Simulation summary

An In atom (bonded to 6 O; 3.45 Å from the defect) at interstitial H (charge -1; as H on metal; nearest metals In at 1.9 Å, In at 2.0 Å, Zn at 2.8 Å, In at 2.9 Å and Zn at 3.1 Å) in a-In-Zn-O (cation ratio In:Zn = 1:2) was studied in r2SCAN (remark: not checked against measurements; a learned potential made the glass; usually not the lowest form at this charge; without the cell's charged background, about 0.2 eV higher per unit of positive charge; with the core hole its sign may differ), where its ΔEB(In 1s, initial state) with respect to the pristine-film In average equals -0.20 eV and its change in the atom's initial-state In 1s binding energy on introducing the defect equals -0.01 eV.

Within HSE06 on r2SCAN geometries, an In atom (bonded to 5 O; to 6 O without the defect; 2.65 Å from the defect) at an O vacancy (charge +2; the missing O was bonded to 4 In; nearest metals In at 2.2 Å, In at 2.4 Å, In at 2.6 Å, In at 2.7 Å and In at 3.5 Å) in a-In-Ga-O (cation ratio In:Ga = 2:1) (remark: such values missed their lab check, which had only other elements; a learned potential made the glass) is found to have a QCC C_Q for In-115 of -224 MHz.

Na on Al's site in alpha-Al2O3 [R-3c] (net spin 3 μB at charge +1 and 2 μB at charge 0) was studied in HISS (remark: the spin is unsure; such values missed their lab check), where its E(q = +1, Req of q = 0) − E(q = +1, Req of q = +1) equals 1.48 eV, its Huang–Rhys factor on the q = +1 potential energy surface, starting from the q = 0 structure equals 21, its accepting-mode phonon energy ħΩ for charge state +1, along the +1/0 configuration coordinate equals 64 meV, its E(q = 0, Req of q = +1) − E(q = 0, Req of q = 0) equals 1.62 eV, its Huang–Rhys factor on the q = 0 potential energy surface, starting from the q = +1 structure equals 22 and its accepting-mode phonon energy ħΩ for charge state 0, along the +1/0 configuration coordinate equals 68 meV.

Ti(CH3)Cl3* → Ti(CH3)Cl2* + Cl* on Si-terminated C54-TiSi2(111) with 17.6 Ti/nm² preadsorbed (1.36 nm² cell) was studied in harmonic transition-state theory on optB88-vdW//rev-vdW-DF2 (remark: the same calculation in rev-vdW-DF2 missed its lab check on clean surfaces' barriers; the program warned about an electronic state; may be too fast, as any rise to the separated fragments isn't counted), where its reactive sticking coefficient at 300 °C (log10) equals 0.0.

Within ωB97M-V/C-PCM//B3LYP-D4 with no outer waters, the displacement of 2 H2O from [CuI(H2O)3] by I⁻ to yield [CuI2(H2O)]⁻ in water (remark: the same calculation in ωB97M-V/SMD missed its lab check) is found to have a decadic logarithm of the complexation constant at 25 °C of 6.0.

Within rev-vdW-DF2, the band of the symmetric C-H stretch of CH3 bonded to Ru (one mode per cell) at the reacting site after the step Pt(MeCp)Me3 → Pt(MeCp)Me2* + Me* on Ru(0001), with a quarter layer of O in hcp hollows (2×2) (1.0 nm² cell) (remark: not checked against measurements; the product may have lower forms) is found to have a surface-normal component of the infrared intensity per cell of 4.0 km/mol.

An O atom (neighbours Ga at 1.86 Å (which has 5 O), Zn at 1.96 Å (5 O), Zn at 1.97 Å (4 O), Ga at 2.14 Å (5 O)) in a-Ga-Zn-O (cation ratio Ga:Zn = 5:1) (defect-free, quenched sample 1, 1 eV broadening, energy scale calibrated to ZnO's measured peak) was studied in r2SCAN with half a core hole (remark: not checked against measurements; a learned potential made the glass), where its σ_peak (O K-edge absorption, 1st of 4 peaks) equals 1.16 Mb, its absolute height of the 2nd of 4 peaks in the oxygen K-edge absorption spectrum equals 0.97 Mb, its O K-edge XANES peak cross-section (peak 3 of 4) equals 0.92 Mb and its absolute height of the 4th of 4 oxygen K-edge XAS peaks equals 0.88 Mb.

Within r2SCAN, a free-standing 0.59 nm thick (001) film of TaAs [I41md] (4 atomic layers, unlike faces with the top one Ta-terminated, with 8.4 F atoms/nm² adsorbed in an ordered layer on the top face) is found to have a perpendicular offset Δz of F above the highest-lying atom of the film of 1.87 Å and a closest contact distance from adsorbed fluorine to any tantalum atom of 1.87 Å.

An O atom (bonded to 3 In at 2.10 to 2.18 Å) in amorphous 2:1:2 indium-gallium-zinc oxide (defect-free, quenched sample 5) was studied in HSE06 on r2SCAN geometries (remark: such values missed their lab check; a learned potential made the glass), where its ¹⁷O QCC (C_Q) equals 4.24 MHz.

Cu substituting for Mo in 2H-molybdenum(IV) selenide [P6_3/mmc, No. 194] (with the pure elements as reservoirs) was studied in HSE06 (remark: a hybrid suits this metal reservoir poorly; not checked against measurements), where its defect formation energy with EF halfway between the VBM and CBM equals 5.02 eV, its lowest-formation-energy charge state at midgap equals -1 e, its defect formation energy of the 0 charge state for EF at the valence band edge equals 5.25 eV, its defect formation energy of the -1 charge state for EF at the valence band edge equals 5.73 eV and its defect formation energy of the -2 charge state for EF at the valence band edge equals 6.78 eV.

Hf diffusion via vacancies in ruthenium monoaluminide [Pm-3m, No. 221] (on Al's site, paired with a vacancy of Al) was studied in RPBE on r2SCAN geometries (remark: the same calculation in r2SCAN missed its lab check; a structure wasn't relaxed in its final electronic state; the vacancy wasn't relaxed in its final electronic state), where its activation energy of diffusion at a fixed vacancy concentration equals 3.09 eV.

Within r2SCAN+rVV10//rev-vdW-DF2, O2 on the Rh(111) surface at a hexafluoroacetylacetonate precoverage of 1.3 nm⁻² (1.57 nm² cell, hfac: hexafluoroacetylacetonate) (remark: the same calculation in rev-vdW-DF2 missed its lab check on clean surfaces; the slab's lower magnetic state isn't used) is found to have an energy of adsorption (negative = exothermic) of -1.72 eV.

An unsupported (001) film with a thickness of 1.14 nm, made of tantalum monophosphide [I4_1md, No. 109] (8 atomic layers, unlike faces with the top one Ta-terminated, with 9 F atoms/nm² adsorbed in an ordered layer on the top face, 300 K, current along the more conductive in-plane <100> axis) was studied in RPBE on rescaled r2SCAN geometries (remark: not checked against measurements), where its conductance per unit width in the ballistic limit equals 6.92 G₀/nm, its G_ballistic/A equals 0.467 ×10¹⁵ S/m², its ballistic G/A as a fraction of the bulk value equals 9.26 and its conductivity relative to bulk at the same constant relaxation time equals 8.10.

Within PW6B95-D3(BJ)//ωB97X-D3(BJ), the gas-phase ligand exchange MoBr4 + SiH3N(CH3)2 → Mo(N(CH3)2)Br3 + SiH3Br (remark: not checked against measurements; a lower saddle may exist) is found to have a 298 K activation enthalpy for the triplet channel measured from the separated-reactant asymptote of -1.2 kJ mol⁻¹.

the splitting of adsorbed SiCl4 into adsorbed SiCl3 and one Cl adatom on the Si-terminated (112) face of tetragonal WSi2 precovered with chlorine at an areal density of 4.8 atoms/nm² (1.24 nm² cell) was studied in harmonic transition-state theory on r2SCAN+rVV10//rev-vdW-DF2 (remark: the same calculation in rev-vdW-DF2 missed its lab check on clean surfaces' barriers; the surface itself rearranges; the layer rearranges into a higher form than its reference, and a lower one may exist; the barrier may be too high, as the path starts above the reactants' lowest state), where its log10 of the backward rate constant in site⁻¹ s⁻¹ at 300 °C and unit coverages equals -5.0.

Ti on Mg's site next to a vacancy of Mg in MgO [Fm-3m] (charge -2, spin 1, about C2v symmetry, nucleus: O with 5 Mg at 2.07 to 2.13 Å and 1 Ti at 2.21 Å, 2.21 Å from the atom with the most spin, mean of 2 alike) was studied in HSE06, where its principal component of A(¹⁷O) with the smallest absolute value equals -1.86 MHz, its principal component of A(¹⁷O) with the second-largest magnitude equals 2.42 MHz, its ¹⁷O HFC principal value Aii (greatest in magnitude) equals 2.92 MHz and its core correction A1c to the ¹⁷O Fermi-contact hyperfine coupling equals 0.42 MHz.